DFT results

At the r2SCAN level, orthorhombic HfZrP [#62] shows an ε″ (interband, 0.5 eV) of 45, an ε″ (interband, 0.75 eV) of 32, an ε″ (interband, 1 eV) of 30, an ε″ (interband, 1.25 eV) of 29, an ε″ (interband, 1.5 eV) of 25 and an ε″ (interband, 2 eV) of 20.